Simulation summary

At the hybrid DFT (HSE06) level, a Va_Al-Ge_Al pair in w-aluminum nitride (charge -1, spin 1/2, about Cs symmetry, nucleus: N with 3 Al at 1.87 Å, with the most spin) shows an a_iso(¹⁴N) of 28.2 MHz, a ¹⁴N anisotropic hyperfine constant b (A∥ = a + 2b) of 36.4 MHz, a quadrupolar coupling constant CQ for nitrogen-14 of 5.24 MHz, a quadrupolar asymmetry parameter ηQ of 0.00, a ∫(ρ↑ − ρ↓) dV over the atom's Voronoi cell of 0.791 electrons and a s contribution to the site's PAW-sphere spin magnetisation of 0.020 electrons.
According to hybrid DFT (HSE06), Al on B's site next to B on N's site in h-BN in P63/mmc (at the measured lattice, charge +1, spin 1/2, about Cs symmetry, nucleus: N with 3 B at 1.45 Å, 3.13 Å from the atom with the most spin) has an a_iso(¹⁴N) of 2.37 MHz, a ¹⁴N anisotropic hyperfine constant b (A∥ = a + 2b) of 0.84 MHz, a quadrupolar coupling constant CQ for nitrogen-14 of 0.13 MHz, a quadrupolar asymmetry parameter ηQ of 0.09, a ∫(ρ↑ − ρ↓) dV over the atom's Voronoi cell of 0.015 electrons and a s contribution to the site's PAW-sphere spin magnetisation of 0.001 electrons.
At the hybrid DFT (HSE06) level, a Va_Ga-Sc_Ga pair in wurtzite gallium nitride (charge 0, spin 3/2, about Cs symmetry, nucleus: N with 3 Ga at 1.92 to 1.94 Å, with the most spin, mean of 2 alike) shows an a_iso(¹⁴N) of 12.3 MHz, a ¹⁴N anisotropic hyperfine constant b (A∥ = a + 2b) of 12.4 MHz, a quadrupolar coupling constant CQ for nitrogen-14 of 4.01 MHz, a quadrupolar asymmetry parameter ηQ of 0.04, a ∫(ρ↑ − ρ↓) dV over the atom's Voronoi cell of 0.820 electrons and a s contribution to the site's PAW-sphere spin magnetisation of 0.023 electrons.
According to r2SCAN on HSE06 geometries, a Va_Al-N_O pair in theta-alumina (charge -1, spin 1/2, on the Al site with 4 O at a mean 1.77 Å and the O site with 3 Al at a mean 1.79 Å, about C1 symmetry, nucleus: N with 1 O at 1.35 Å and 2 Al at 1.89 to 2.02 Å, part of the defect and with the most spin) (remark: this charge is never the stable one; in a test radical the isotropic part was over 25% off the all-electron value) has an a_iso(¹⁴N) of 38.5 MHz and a ¹⁴N anisotropic hyperfine constant b (A∥ = a + 2b) of 31.5 MHz.
At the r2SCAN on HSE06 geometries level, a Va_P-N_P pair in zinc-blende gallium phosphide in #216 (charge 0, spin 1/2, about C1 symmetry, nucleus: N with 4 Ga at 2.03 to 2.06 Å, part of the defect, 2.06 Å from the atom with the most spin) (remark: this charge is never the stable one; in a test radical the isotropic part was over 25% off the all-electron value) shows an a_iso(¹⁴N) of 38.2 MHz and a ¹⁴N anisotropic hyperfine constant b (A∥ = a + 2b) of 3.16 MHz.
According to DD-PBE0 on HSE06 geometries, Ni_Si in disilicon dinitride oxide in #36 (charge +1, spin 5/2, about C1 symmetry, nucleus: N with 2 Si at 1.75 Å and 1 Ni at 1.85 Å, 1.85 Å from the atom with the most spin) has an a_iso(¹⁴N) of 10.9 MHz, a ¹⁴N anisotropic hyperfine constant b (A∥ = a + 2b) of 5.91 MHz, a quadrupolar coupling constant CQ for nitrogen-14 of 3.59 MHz and a ∫(ρ↑ − ρ↓) dV over the atom's Voronoi cell of 0.775 electrons.
At the PBEsol on HSE06 geometries level, a Ti_Si-C_Si pair in β-silicon nitride (charge -3, spin 1/2, about C1 symmetry, nucleus: N with 1 C at 1.43 Å, 1 Si at 1.70 Å and 1 Ti at 1.91 Å, 1.91 Å from the atom with the most spin) shows an a_iso(¹⁴N) of -4.92 MHz, a ¹⁴N anisotropic hyperfine constant b (A∥ = a + 2b) of -0.71 MHz, a quadrupolar coupling constant CQ for nitrogen-14 of 2.49 MHz and a ∫(ρ↑ − ρ↓) dV over the atom's Voronoi cell of -0.004 electrons.
According to r2SCAN on HSE06 geometries, a N_i-Sn_Hf pair in monoclinic hafnium oxide (charge 0, spin 1/2, about C1 symmetry, nucleus: N with 1 O at 1.32 Å, 1 Sn at 2.09 Å and 2 Hf at 2.25 to 2.41 Å, part of the defect and with the most spin) (remark: in a test radical the isotropic part was over 25% off the all-electron value) has an a_iso(¹⁴N) of 32.5 MHz and a ¹⁴N anisotropic hyperfine constant b (A∥ = a + 2b) of 28.9 MHz.